DFT results

1. SrRuCuO5 (C2/c), neutral strontium monovacancy, 32-atom cell: optB88-vdW N(E) within ~0.4 eV of EF 0.606 states/eV per atom
2. Sr3Mg2In9 (C2/m): v2-sregTM N(E) within ~0.4 eV of EF 0.401 states/eV per atom
3. V3Pd2 (I4/mmm), neutral Pd vacancy, 25-atom cell: DFT-PBEsol N(E) within ~0.4 eV of EF 0.935 states/eV per atom
4. ordered Ba0.5Sr0.5La4Mg (I4/mmm): DFT-r2SCAN N(E) within ~0.4 eV of EF 1.320 states/eV per atom, mixing energy relative to SrLa4Mg and BaLa4Mg in the P4/mmm structure 1.483 meV atom⁻¹
5. Rh3Co7 (P-6m2): PBEsol+SOC N(E) within ~0.4 eV of EF 1.194 states/eV per atom, maximum spin magnetic moment on a single atom 1.769 μ_B, max. abs. orbital moment on a single atom 0.094 μ_B
6. ScTiRu6B (F-43m): PBEsol+SOC N(E) within ~0.4 eV of EF 1.220 states/eV per atom
7. PtNi3Al4 (I4/mmm): vdW-DF2 N(E) within ~0.4 eV of EF 0.426 states/eV per atom
8. NbRuPt2 (P4/mmm), copper-on-platinum substitution, 25% Cu: DFT-HSE06 N(E) within ~0.4 eV of EF 0.307 states/eV per atom
9. NiCu2Zn3 (P-3m1), neutral copper on the zinc site (next to 7 Cu and 1 Ni), 36-atom cell: r2SCAN+rVV10 N(E) within ~0.4 eV of EF 0.342 states/eV per atom
10. PdAgO3 (Cmmm), sulfur-on-oxygen substitution (3-fold site), 1 in 18: r2SCAN-L N(E) within ~0.4 eV of EF 0.396 states/eV per atom
11. ScCuIn (P63/mmc), neutral native scandium interstitial, 36-atom cell: r2SCAN+SOC N(E) within ~0.4 eV of EF 0.623 states/eV per atom
12. CaRhCu4 (F-43m), Ag substituting for Cu, 1 in 16: optPBE-vdW N(E) within ~0.4 eV of EF 0.436 states/eV per atom
13. Pu4SO3F4 (I-42m): DFT-PBEsol (remark: doubtful) N(E) within ~0.4 eV of EF 1.639 states/eV per atom, degree of spin polarisation around EF 100 %
14. Ta2AlC MAX phase, lead-on-aluminum substitution, 1 in 8: optB88-vdW N(E) within ~0.4 eV of EF 0.350 states/eV per atom
15. Ni3AuSn2Bi (P1): HISS N(E) within ~0.4 eV of EF 0.317 states/eV per atom
16. Nb3Au2 (I4/mmm), Ti substituting for Nb (next to 2 Au and 12 Nb), 1 in 15: DFT-HSE06 N(E) within ~0.4 eV of EF 0.520 states/eV per atom
17. Ti4TaGe3 (C2/c), As substituting for Ge (next to 2 Ge and 8 Ti), 1 in 12: DFT (LDA) N(E) within ~0.4 eV of EF 0.867 states/eV per atom
18. NiAl3 (Pnma): HSE03 N(E) within ~0.4 eV of EF 0.242 states/eV per atom
19. Ba2IrO4 (I4/mmm), rubidium-on-barium substitution, 1 in 10: MS-PBEl N(E) within ~0.4 eV of EF 0.492 states/eV per atom
20. Mo3ReSe8 (Imm2), phosphorus-on-selenium substitution (site 4 of 4), 1 in 16: r2SCAN+D3(BJ) N(E) within ~0.4 eV of EF 0.192 states/eV per atom
21. K2ScRuO6 (Fm-3m), Rb substituting for K, 1 in 8: TPSS N(E) within ~0.4 eV of EF 0.406 states/eV per atom
22. CaCu6Si2 (P4/mmm), lead-on-silicon substitution, 1 in 8: rev-vdW-DF2 N(E) within ~0.4 eV of EF 0.298 states/eV per atom
23. YZrZn2 (Fm-3m), lanthanum-on-yttrium substitution, 1 in 8: DFT-HSE06 N(E) within ~0.4 eV of EF 0.704 states/eV per atom
24. Mn2RhAuSb2 (P-4m2): DFT-PBEsol (remark: doubtful) N(E) within ~0.4 eV of EF 0.304 states/eV per atom
25. β1-Ni3Si, niobium-on-silicon substitution, 1 in 8: DFT-PBEsol N(E) within ~0.4 eV of EF 0.546 states/eV per atom
26. Ca2Nb4IrPt3 (Amm2): DFT-r2SCAN (remark: doubtful: it relaxed to a cell whose proportions differ from the given one's by over 8%) N(E) within ~0.4 eV of EF 0.817 states/eV per atom, G_VRH 48.20 GPa, modulus of elasticity (Hill average) 129.4 GPa, highest Γ-point phonon frequency of the simulation cell 276.4 cm⁻¹, mixing energy relative to CaNb2Ir2 and CaNb2Pt2 in the I4/mmm structure 14.98 meV atom⁻¹, νH 0.342
27. Fe2Co2PtNi (P3m1), neutral platinum on the nickel site, 36-atom cell: DFT-PBEsol N(E) within ~0.4 eV of EF 0.800 states/eV per atom, degree of spin polarisation around EF -20.11 %, M_tot per cell 56.87 μ_B, maximum spin magnetic moment on a single atom 2.770 μ_B
28. gamma-Nb5Si3, bismuth-on-silicon substitution, 8.33% Bi: r2SCAN-L (remark: doubtful: the average over energy may be far from the value at the Fermi level itself, and can even change the other way) N(E) within ~0.4 eV of EF 0.602 states/eV per atom
29. NiZn6 (Cmcm): GAM N(E) within ~0.4 eV of EF 0.267 states/eV per atom
30. Cu6InSi (Pmm2), neutral indium monovacancy, 32-atom cell: GAM N(E) within ~0.4 eV of EF 0.305 states/eV per atom
31. orthorhombic WP2, rhodium-on-tungsten substitution, 1 in 12: mBEEF N(E) within ~0.4 eV of EF 0.189 states/eV per atom
32. MnPd14Ga (P4/mmm), neutral manganese on the palladium site (site 3 of 5), 32-atom cell: DFT-PBEsol N(E) within ~0.4 eV of EF 1.126 states/eV per atom, degree of spin polarisation around EF 6.50 %, M_tot per cell 14.35 μ_B, maximum spin magnetic moment on a single atom 3.935 μ_B